Zn2Ge2P3Sb (space group C2), -3.6% uniaxial strain along [010] / HSE06 hybrid DFT / maximum first-shell bond length around antimony: 2.588 Å / mean transverse normal strain: 1.155 %
CdIn2GeSbAs3 (space group Cm, #8), -1.5% uniaxial strain along [010] / r2SCAN meta-GGA / maximum first-shell bond length around antimony: 2.805 Å / mean transverse normal strain: 0.449 %
RbCdSbBr3Cl3 (space group P1) / r2SCAN meta-GGA / maximum first-shell bond length around antimony: 2.835 Å
BeCdSn2SbAs3 (space group Cm, #8), -3.6% biaxial strain in the (001) plane / r2SCAN meta-GGA / maximum first-shell bond length around antimony: 2.425 Å / ε_⊥ (normal to the (001) plane): 3.682 %
Al2Ga2SbAs3 (space group Pmm2, #25), +1.5% biaxial strain in the (001) plane / HSE06 hybrid DFT / maximum first-shell bond length around antimony: 2.627 Å / ε_⊥ (normal to the (001) plane): -1.382 %
Al4As3Sb (space group Pmm2), at 1.5 GPa / r2SCAN meta-GGA / maximum first-shell bond length around antimony: 2.623 Å / ΔV/V: -2.030 %
Al4N2PSb (space group Pm, #6), +0.5% uniaxial strain along [001] / DFT (PBEsol) / maximum first-shell bond length around antimony: 2.642 Å / mean transverse normal strain: -0.145 %
chalcostibite CuSbS2, +0.5% uniaxial strain along [001] / r2SCAN meta-GGA / maximum first-shell bond length around antimony: 2.584 Å / mean transverse normal strain: -0.106 %
Mo3AlGa2Sb3 (space group Fmm2), -2.4% biaxial strain in the (100) plane / r2SCAN meta-GGA / maximum first-shell bond length around antimony: 2.881 Å / ε_⊥ (normal to the (100) plane): 0.937 %
InAl3Sb2As2 (space group Cm, #8), +1.6% biaxial strain in the (010) plane / r2SCAN meta-GGA / maximum first-shell bond length around antimony: 2.771 Å / ε_⊥ (normal to the (010) plane): -0.907 %
In6P4SbAs (space group Cm, #8), -1.5% biaxial strain in the (010) plane / r2SCAN meta-GGA / maximum first-shell bond length around antimony: 2.751 Å / ε_⊥ (normal to the (010) plane): 1.079 %
In5SnSb3Te (space group P1, #1), -1.2% uniaxial strain along [010] / r2SCAN meta-GGA / maximum first-shell bond length around antimony: 2.849 Å / mean transverse normal strain: 0.345 %
Sb2SSeTe (space group P2_1/m, #11), +2% biaxial strain in the (010) plane / r2SCAN+D3(BJ) / maximum first-shell bond length around antimony: 3.278 Å / ε_⊥ (normal to the (010) plane): -0.555 %
GaBAsSb (space group Pmm2, #25), at 6 GPa / r2SCAN meta-GGA / maximum first-shell bond length around antimony: 2.513 Å / ΔV/V: -6.223 %
In3GaAs3Sb (space group Pm, #6), +0.75% uniaxial strain along [001] / r2SCAN meta-GGA / maximum first-shell bond length around antimony: 2.775 Å / mean transverse normal strain: -0.202 %
BaSr3SbBr5 (space group Imm2, #44), -0.8% biaxial strain in the (010) plane / r2SCAN meta-GGA / maximum first-shell bond length around antimony: 3.410 Å / ε_⊥ (normal to the (010) plane): 0.529 %
Al4P3Sb (space group Amm2) / DFT (PBEsol) / maximum first-shell bond length around antimony: 2.579 Å
InGa2Al3As4Sb2 (space group Cm, #8), +1.5% uniaxial strain along [100] / r2SCAN meta-GGA / maximum first-shell bond length around antimony: 2.787 Å / mean transverse normal strain: -0.374 %
B3PAsSb (space group Cm), -1.6% uniaxial strain along [100] / r2SCAN meta-GGA / maximum first-shell bond length around antimony: 2.264 Å / mean transverse normal strain: 0.180 %